* CoIr2Zn (R3m): r2SCAN meta-GGA L* value 84, CIE a* -1, b* (CIELAB color) 2, C*ab 2
* MnPd4Sn (C2/m): r2SCAN meta-GGA cell volume per atom 15.7 Å³ per atom
* MgTa₃Ru₄ (Pmmm): r2SCAN meta-GGA interband imaginary permittivity ε″ at 0.5 eV 40, interband imaginary permittivity ε″ at 0.75 eV 33, interband imaginary permittivity ε″ at 1 eV 27, interband imaginary permittivity ε″ at 1.25 eV 23, interband imaginary permittivity ε″ at 1.5 eV 22, interband imaginary permittivity ε″ at 2 eV 26
* BaNi₄As₂ (R3̄m): r2SCAN meta-GGA σ_abs/V for a small spherical nanoparticle in water at λ = 400–700 nm 25 μm²/μm³, σ_abs/V for a small spherical nanoparticle in water at λ = 700–1350 nm 6.1 μm²/μm³